Calculated properties

With r2SCAN, we obtain for Mg9Te8S in Cm (dopant pair: middle) a closest separation of the S atom pair of 6.369 Å.